DFT results

We ran r2SCAN molecular dynamics on the recoil ejection of Ru from the surface of bare Ru(10-10) slab (50° off-normal (outward) kick at a random open azimuth to the topmost Ru with 8 Ru-Ru bonds to the surface, 17.2 eV, one trajectory, 0.92 nm² cell, 0 K) and found that its ruthenium height increase Δh at 14.08 fs is 0.51 Å, its ruthenium height increase Δh at 29.16 fs is 1.04 Å, its ruthenium height increase Δh at 42.95 fs is 1.51 Å, its ruthenium height increase Δh at 58.91 fs is 2.02 Å, its ruthenium height increase Δh at 77.38 fs is 2.51 Å and its ruthenium height increase Δh at 100.45 fs is 3.01 Å.